Relaxed structures from a DFT study of H on O's site in a stack of amorphous Al2O3 between Ru(0001) electrodes

They can include metastable forms and reference structures, such as a clean host or a free molecule. Learned potentials proposed many of the starting structures, and made any amorphous part.

A periodic cell (Al56HO83Ru75), relaxed in HSE06:
215
Lattice="9.7515 0 0 0.3751 9.7442 0 0.039 -0.5959 27.3026" pbc="T T T"
Ru 9.433 4.125 0.025
Ru 4.832 5.375 0.042
Ru 7.596 6.144 0.004
Ru 0.431 6.716 0.043
Ru 5.656 8.119 0.042
Ru 3.409 0.314 0.061
Ru 6.082 0.928 0.083
Ru 8.644 1.597 0.055
Ru 1.562 2.24 0.082
Ru 4.093 2.837 0.061
Ru 2.23 4.877 0.074
Ru 8.278 3.098 2.048
Ru 6.42 5.052 2.034
Ru 7.174 7.65 2.049
Ru 9.786 8.29 2.039
Ru 2.657 8.946 2.041
Ru 7.537 0.493 2.079
Ru 0.406 1.134 2.064
Ru 3.034 1.803 2.13
Ru 5.658 2.469 2.08
Ru 1.133 3.739 2.142
Ru 3.769 4.378 2.111
Ru 9.052 5.693 2.068
Ru 1.908 6.365 2.061
Ru 4.525 6.982 2.059
Ru 5.281 9.609 2.1
Ru 3.396 0.295 4.202
Ru 6.052 0.949 4.204
Ru 8.672 1.588 4.191
Ru 1.547 2.214 4.23
Ru 4.165 2.892 4.21
Ru 6.794 3.539 4.179
Ru 9.392 4.203 4.202
Ru 2.302 4.841 4.212
Ru 4.922 5.505 4.189
Ru 7.548 6.147 4.191
Ru 0.395 6.783 4.191
Ru 3.06 7.452 4.17
Ru 5.663 8.077 4.187
Ru 8.297 8.741 4.186
Ru 1.175 9.382 4.208
Ru 7.535 0.527 6.33
Ru 5.696 2.438 6.308
Ru 8.319 3.097 6.336
Ru 1.151 3.756 6.348
Ru 3.798 4.424 6.319
Ru 6.429 5.056 6.292
Ru 9.038 5.701 6.303
Ru 1.906 6.367 6.295
Ru 9.799 8.3 6.32
Ru 2.663 8.958 6.341
Ru 5.279 9.603 6.286
Ru 0.399 1.158 6.351
Ru 3.03 1.8 6.38
Ru 4.541 6.994 6.357
Ru 7.151 7.639 6.351
Ru 4.211 2.944 8.328
Ru 6.75 3.567 8.305
Ru 2.283 4.842 8.345
Ru 2.972 7.429 8.34
Ru 8.316 8.711 8.326
Ru 1.191 9.35 8.342
Ru 3.444 0.251 8.375
Ru 5.96 0.88 8.354
Ru 8.676 1.558 8.421
Ru 1.51 2.256 8.393
Ru 9.474 4.22 8.381
Ru 5.007 5.421 8.386
Ru 7.556 6.202 8.369
Ru 0.439 6.79 8.361
Ru 5.652 8.153 8.387
O 4.799 -0.075 9.959
O 5.889 4.027 10.047
O 8.626 1.209 10.502
Al 2.591 4.106 10.659
Al 7.746 7.354 10.787
O 1.519 2.611 11.104
Al 9.486 2.601 11.084
O 8.802 4.29 11.093
Al 6.955 4.608 11.294
O 7.244 8.892 11.482
Al 5.202 0.028 11.719
O 6.526 6.299 11.676
O 3.866 3.71 11.943
O 1.783 5.171 11.945
Al 7.852 0.604 11.997
Al 9.807 5.344 12.138
O 9.05 6.926 12.12
O 6.276 1.361 12.3
Al 2.352 2.001 12.539
O 3.915 1.205 12.586
O 9.053 2.133 12.79
Al 5.217 2.727 12.812
O 6.763 3.768 12.834
O 4.885 8.619 12.937
Al 5.646 7.005 13.057
Al 3.009 4.753 13.241
O 1.596 0.618 13.337
O 9.026 9.421 13.348
O 4.236 6.055 13.485
Al 8.72 7.744 13.694
O 9.408 4.672 13.761
Al 3.194 -0.153 13.894
O 2.325 3.12 13.886
Al 8.122 3.339 14.027
Al 9.725 0.874 14.115
O 7.035 7.375 14.236
O 4.84 3.261 14.516
O 2.27 5.404 14.782
O 2.873 8.23 14.794
O 9.914 7.182 14.929
O 8.452 1.826 15.081
Al 0.553 5.451 15.058
Al 3.545 6.625 15.194
O 3.707 0.934 15.39
Al 3.231 2.716 15.364
O 7.367 4.261 15.457
O 0.552 0.136 15.735
Al 5.573 4.36 15.748
O 5.221 6.147 15.792
Al 6.633 7.494 15.998
Al 1.358 8.139 15.994
Al 7.856 0.849 16.471
O 1.774 2.579 16.542
H 3.882 3.832 16.505
O 7.92 8.827 16.487
O 9.803 4.795 16.622
Al 4.722 0.562 16.781
O 6.239 1.496 16.844
O 2.551 6.933 16.779
O 5.359 8.554 16.854
Al 7.994 4.743 17.082
Al 0.92 1.139 17.166
O 7.492 6.487 17.297
O 6.087 4.085 17.537
Al 1.2 3.861 17.589
O 0.416 8.113 17.667
O 8.991 1.405 17.759
Al 8.445 7.837 18.119
O 1.893 0.293 18.34
O 4.327 1.406 18.35
Al 5.819 2.423 18.416
Al 2.914 6.355 18.357
Al 5.452 7.97 18.535
O 4.679 6.354 18.574
O 8.34 4.178 18.748
O 2.276 4.765 18.679
O 0.737 2.922 19.025
Al 5.716 5.043 19.005
O 7.009 8.633 19.085
Al 1.34 8.71 19.063
Al 8.792 2.347 19.406
O 7.064 1.667 19.514
O 4.341 8.765 19.519
Al 3.413 0.708 19.749
O 2.269 7.315 19.652
O 5.276 3.544 19.805
O 8.891 6.894 19.763
Al 1.653 3.903 20.172
Al 6.446 0.202 20.336
Al 8.479 5.232 20.273
O 6.625 5.73 20.329
O 9.948 9.148 20.272
O 2.227 0.007 20.891
Al 3.332 8.057 20.901
O 2.721 2.877 21.021
O 4.894 0.744 21.066
O 9.399 1.762 21.137
O 7.952 3.754 21.136
O 0.54 4.863 21.181
Al 8.923 8.01 21.206
Al 6.206 3.581 21.289
Al 0.666 0.381 21.686
O 4.763 7.298 21.711
O 7.697 9.255 21.68
Al 6.195 6.331 22.022
O 7.97 6.667 22.324
Al 8.387 2.514 22.397
O 2.477 7.631 22.433
O 6.508 2.307 22.505
O 5.72 4.694 22.595
Al 2.676 2.674 22.737
O 9.9 8.737 22.716
Al 5.018 0.821 22.873
Al 0.606 4.762 22.973
O 1.62 1.302 23.117
Al 4.042 7.593 23.393
Al 7.923 -0.219 23.451
O 4.226 2.321 23.475
O 2.187 4.195 23.541
O 3.738 -0.362 23.636
O 9.098 3.711 23.563
O 8.628 1.34 23.784
Al 1.39 7.691 23.812
O 6.205 0.122 23.947
Al 5.622 3.401 23.933
O 0.36 6.249 23.894
O 5.731 7.162 23.978
Al 8.393 6.576 24.083
Al 2.33 0.379 24.467
O 3.019 6.727 24.648
O 8.19 8.2 24.728
Al 8.551 2.682 25.021
O 4.723 4.617 25.015
Al 2.924 4.988 25.046
O 1.553 8.933 25.044
O 7.502 5.541 25.126
Al 6.399 8.591 25.136
O 6.791 2.915 25.156
Al 5.817 6.008 25.349
O 2.956 1.208 25.883
Ru 6.8 2.918 27.279
Ru 3.084 6.852 27.277
Ru 8.312 8.169 27.285
Ru 1.223 8.775 27.268
